Simulation summary

We ran HSE06 hybrid DFT on substitutional Cd (CdSi) in diamond cubic Si (charge -1, spin 1/2, about Cs symmetry, nucleus: Si with 3 Si at 2.32 to 2.33 Å and 1 Cd at 2.61 Å, with the most spin) (remark: sensitive to the k-mesh; the isotropic part lacks core polarization) and found that its eigenvalue of A(²⁹Si) closest to zero is -72.9 MHz, its middle principal silicon-29 HFC value by magnitude is -73.1 MHz and its largest-magnitude principal component of A(²⁹Si) is -206 MHz.